Simulation summary

- HgZn2Sn3P6 (space group P-4m2, #115), neutral point defect P_Zn, 24-atom supercell, referenced to the pure elements: PBEsol (remark: doubtful: it includes the strain energy of another functional's geometry) formation energy 2.50 eV
- ScTlSe2 (11-20) surface (space group R-3m, #166), film 3.9 angstroms in thickness: PBEsol surface energy 0.40 J/m2
- Si4GeC3 (space group P-43m), N substituting for Ge, 1 in 4: PBEsol lattice constant a 4.575 Å, mean distance from the doped site to its 4 nearest neighbours 1.927 Å, change in volume per atom -5.727 %
- Sn4P3 (space group R-3m, #166), point defect As_P (site 1 of 2), sublattice concentration 1/12: PBEsol (remark: doubtful) density of states within about 0.4 eV of the Fermi level 0.325 states/eV per atom
- TiGe2, thin film exposing the (010) face, t ≈ 11 Å, outermost Ge atoms replaced with Si: PBE density of states within about 0.2 eV of the Fermi level 0.523 states/eV per atom
- Sc2Te3 (space group R-3m, #166), isolated sheet, 3 layers thick: r2SCAN+rVV10 ionization energy 5.49 eV
- YSc4N5 (110) surface (space group I4/mmm, #139), film 9.1 angstroms in thickness: PET-OMAD-S (machine-learned potential) surface energy 1.17 J/m2
- ScInN2 (space group R-3m), neutral Li interstitial, under +1.6% of biaxial strain in the (0001) plane ({111} on the underlying cubic axes), 28-atom cell, from the pure elements: LDA (remark: doubtful: it includes the strain energy of another functional's geometry) formation energy 2.51 eV